First-principles data

magnesium zinc tungsten oxide (Mg2ZnWO6) (R3) by r2SCAN -> V/N 10.6 Å^3/atom
silver nickel fluoride (AgNi2F6) (P-1) by r²SCAN+U shifted to the HSE06 gap -> 589 nm refractive index along an indicatrix axis inclined at 43° to a 1.67, refractive index at 589 nm for light polarized at 40° to b 2.02, refractive index at 589 nm at 34° to the c axis 2.09
platinum nickel germanide (Pt2NiGe) (I4/mcm) by r2SCAN -> electronic DOS at the Fermi energy 0.20 per eV per atom
La6NSe3S2 (C2/m) by r²SCAN+rVV10 -> plasma frequency 2.87 eV, rms band velocity at the Fermi level 4.33 ×10⁵ m/s, electrical resistivity times electron MFP 27.3 ×10⁻¹⁶ Ω m², plasma frequency along the direction where it is lowest 2.25 eV, largest principal value of ωp 3.14 eV, product of bulk resistivity and mean free path (ρ0λ) along the optimal axis 23.7 ×10⁻¹⁶ Ω m²
Y2Ni6SiB (R-3m) by r2SCAN -> plasma frequency 2.52 eV, rms band velocity at the Fermi level 2.09 ×10⁵ m/s, electrical resistivity times electron MFP 18.4 ×10⁻¹⁶ Ω m², plasma frequency along the direction where it is lowest 2.41 eV, largest principal value of ωp 2.57 eV, product of bulk resistivity and mean free path (ρ0λ) along the optimal axis 16.9 ×10⁻¹⁶ Ω m²
sodium copper silver arsenide (Na4CuAgAs2) (C2/m) by r2SCAN -> incompressibility 33 GPa
Ca-Ga compound Ca5Ga3 (I4/mcm) by r2SCAN -> D_calc 2.92 g cm⁻³
CsSm(SeO3)2 (C2/c) by r2SCAN (remark: 4f levels left out) -> computed lowest direct bandgap 4.60 eV